Calculated properties

Calculations on the corundum-type In2O3 (0001)/Ag (001) interface with r2SCAN+rVV10 with HSE06 band edges yield an electron barrier of 0.01 eV. In the lab, Ag on In2O3 shows a Schottky barrier for electrons of 0.22 eV (single crystal, melt-grown, cleaved in ultrahigh vacuum).
Calculations on a MoP (10-10) [P-6m2]/Cu2MgSiS4 (110) [Pmn2_1] Schottky contact with r2SCAN+rVV10 with HSE06 band edges (remark: this method failed a lab check: a barrier's change between two metals on one substrate) yield an electron barrier of 1.95 eV and a hole barrier of 1.16 eV.
With r2SCAN+rVV10 with HSE06 band edges, we obtain for Fm-3m Co2FeAl(110) on Fd-3m Mg2GeO4(110) (remark: this method failed a lab check: a barrier's change between two metals on one substrate) an electron barrier of 1.85 eV and a hole barrier of 3.40 eV.
With r2SCAN+rVV10 with HSE06 band edges, we obtain for the ZnF2 (100)/Pd (111) interface an electron barrier of 2.05 eV.
Calculations on YPd3 on AlGaN2(0001) with r2SCAN with HSE06 band edges (remark: this method failed its lab check) yield an electron barrier of 1.90 eV and a hole barrier of 2.29 eV.
With r2SCAN with HSE06 band edges, we obtain for ZrZn on a Ge (001) substrate (remark: this method failed its lab check) an electron barrier of 0.51 eV and a hole barrier of 0.14 eV.
With r2SCAN with HSE06 band edges, we obtain for Yb on an InAs (110) substrate (remark: this method failed a lab check: a barrier's change between two contacts on one III–V crystal; this method failed a lab check: a barrier's change between two nitrides or other such compounds on Si or Ge) an electron barrier of -0.64 eV and a hole barrier of 0.89 eV.
With r2SCAN with HSE06 band edges, we obtain for Ag on a ZnSe (110) substrate (remark: this method failed a lab check: a barrier's change between two contacts on one III–V crystal; this method failed a lab check: a barrier's change between two nitrides or other such compounds on Si or Ge) an electron barrier of 1.09 eV and a hole barrier of 1.20 eV. Experiment gives Ag on ZnSe a Schottky barrier for electrons of 1.22 eV (300 K, n-type).
With r2SCAN with hybrid band edges, we obtain for the a-Hf2Nd2O7/4H-SiC insulator-semiconductor interface (remark: a learned potential made the glass; this method failed a lab check: barrier for electrons; 4f levels left out) an electron barrier of 0.499 eV.
With r2SCAN with HSE06 band edges, we obtain for PtGe on a Ga2AsSb (001) substrate (remark: this method failed a lab check: a barrier's change between two contacts on one III–V crystal; this method failed a lab check: a barrier's change between two nitrides or other such compounds on Si or Ge) an electron barrier of 0.17 eV and a hole barrier of 0.24 eV.
Calculations on ML Sb2Te3 supported on TiSe2 with r2SCAN+rVV10 with HSE06 band edges (remark: this method failed a lab check: a barrier's change between two contacts, against spectra) yield an electron barrier of 0.534 eV and a hole barrier of 0.20 eV.
Calculations on an YP (100) [Fm-3m]/Cu2WS4 (001) [I-42m] Schottky contact with r2SCAN+rVV10 with HSE06 band edges (remark: this method failed a lab check: a barrier's change between two metals on one substrate) yield an electron barrier of 0.26 eV and a hole barrier of 2.04 eV.